Computed values

tungsten rhenium sulfide WReS$_{4}$ in Pmmn, #59, two-dimensional structure, 3-layer slab by DFT-r2SCAN → vacuum work function 4.38 eV
Y2ZrRh3 in P-3m1, (10-10) surface, 4.1 Å film by DFT-r2SCAN (remark: doubtful) → vacuum work function 3.00 eV
Zr-Cu-Ga compound ZrCuGa in Pnma, #62, (100) surface, 9.7 Å thick film by DFT-HSE06 → vacuum work function 4.63 eV
Ba-Pt-Au-Al compound Ba$_{2}$PtAuAl$_{4}$, (010)-oriented film, ca. 8 Å thick, in the ordered crystal's own setting, outermost Al sites occupied by In by DFT-HSE06 (remark: doubtful: this k-mesh is coarse for a metal) → vacuum work function 3.66 eV
HfS2Se2Ta, point defect Ti_Hf in a sheet, 1 out of 6 by DFT (LDA) (remark: doubtful) → vacuum work function 5.25 eV
potassium iridium sulfide KIrS$_{2}$ in R$\bar{3}$m, #166, (11$\bar{2}$0) surface, 5.6 Å thick film by DFT (LDA) → vacuum work function 3.64 eV
Mg-Ti-Au compound MgTiAu$_{4}$ in P4/mmm, #123, (101) surface, 12.7 Å thick film by r²SCAN+SOC → vacuum work function 4.69 eV
La-In-Ga compound La$_{3}$In$_{2}$Ga$_{2}$ in C2/m, #12, (010) surface, 8.3 Å thick film by DFT-r2SCAN → vacuum work function 3.11 eV
Zr4SnC2Sb in P-6m2, (11-20) surface, 8.4 Å film by DFT-HSE06 → vacuum work function 3.67 eV
iridium platinum sulfide IrPt$_{2}$S$_{6}$ in C2/m, #12, two-dimensional structure, 2-layer slab by MS1 → vacuum work function 6.10 eV
Y-Hf-Ru compound YHf$_{4}$Ru$_{5}$ in P4/mmm, #123, (101) surface, 12.7 Å thick film by DFT-PBEsol → vacuum work function 3.71 eV
MoReS$_{3}$Se in Cm, #8, two-dimensional structure, 2-layer slab by HSE06+D3(BJ) (remark: doubtful) → vacuum work function 4.24 eV
Sr-La compound SrLa$_{2}$ in P$\bar{3}$m1, #164, (10$\bar{1}$1) surface, 9.3 Å thick film by r²SCAN+D4 → vacuum work function 2.71 eV
V-Mo compound V$_{7}$Mo$_{2}$ in C2/m, #12, (100) surface, 9.0 Å thick film by HISS → vacuum work function 3.73 eV
sodium iron hydride NaFeH$_{3}$ in P6$_{3}$/mmc, #194, (11$\bar{2}$0) surface, 10.0 Å thick film by TASK (remark: doubtful) → vacuum work function 2.59 eV
CoPd in P-3m1, (10-10) surface, 9.1 Å film by DFT-HSE06 → vacuum work function 4.69 eV